Task: estimate the r2SCAN with HSE06's shift result for Si-Mg-Ba-O-N glass (cation ratio Si:Mg:Ba = 56:32:12, N/(N+O) = 0.46) (remark: a learned potential made the glass).
Answer: computed Tauc-plot optical bandgap 4.60 eV and n (λ = 633 nm) 1.803

Task: estimate the r2SCAN with HSE06's shift result for Ge–Sb–Se glass (6 at.% Ge, 31 at.% Sb and 63 at.% Se) (remark: a learned potential made the glass; this method failed a lab check: Tauc gap, between like materials).
Answer: computed Tauc-plot optical bandgap 1.45 eV

Q: What does r2SCAN meta-GGA give for glassy Fe–B–C (81 at.% Fe, 10 at.% B and 9 at.% C) (remark: a learned potential made the glass)?
A: The mass per unit volume is 7.365 g/cm³, the average number of nearest neighbors per atom is 12.1, the average bond distance is 2.479 Å and the energy of formation is 0.121 eV/atom.

Q: What does r2SCAN+rVV10 give for Si0.7Al0.15Sr0.15Ox glass (remark: a learned potential made the glass)?
A: The mass per unit volume is 2.683 g/cm³, the modulus of elasticity in tension is 70.0 GPa, the mean cation coordination number is 4.35, the average bond distance is 1.853 Å and the energy of formation is -3.07 eV/atom.

Task: estimate the r2SCAN+rVV10 result for Al-Ca-Ba-O-N glass (cation ratio Al:Ca:Ba = 51:27:22, N/(N+O) = 0.5) (remark: a learned potential made the glass).
Answer: mass per unit volume 3.779 g/cm³, modulus of elasticity in tension 87.3 GPa, mean cation coordination number 4.79, average bond distance 2.287 Å and energy of formation -2.15 eV/atom

Task: estimate the r2SCAN meta-GGA result for amorphous Zn77W14Ga9 oxide (remark: a learned potential made the glass).
Answer: ε_s 14.8

Task: estimate the r2SCAN meta-GGA result for Sn0.64Zn0.22Ge0.14Ox glass (remark: a learned potential made the glass).
Answer: ε_s 15.8

Task: estimate the r2SCAN+rVV10 result for Y0.52Ta0.48Ox glass (remark: a learned potential made the glass).
Answer: mass per unit volume 6.938 g/cm³, modulus of elasticity in tension 110 GPa, mean cation coordination number 6.50, average bond distance 2.175 Å and energy of formation -3.48 eV/atom

Task: estimate the r2SCAN with HSE06's shift result for Hf0.61Al0.29Si0.1Ox glass (remark: a learned potential made the glass).
Answer: computed Tauc-plot optical bandgap 5.62 eV and n (λ = 633 nm) 1.945

Q: What does r2SCAN+rVV10 give for amorphous Ta36Nb33Al31 oxide (remark: a learned potential made the glass)?
A: The mass per unit volume is 5.240 g/cm³, the modulus of elasticity in tension is 82.4 GPa, the mean cation coordination number is 5.17, the average bond distance is 1.912 Å and the energy of formation is -2.99 eV/atom.

Task: estimate the r2SCAN meta-GGA result for amorphous Si46Al33B21 oxynitride with 45% N (remark: a learned potential made the glass).
Answer: ε_s 6.81

Task: estimate the r2SCAN meta-GGA result for amorphous Zr69Co22B9 (remark: a learned potential made the glass).
Answer: mass per unit volume 6.823 g/cm³, average number of nearest neighbors per atom 12.0, average bond distance 2.967 Å and energy of formation -0.0805 eV/atom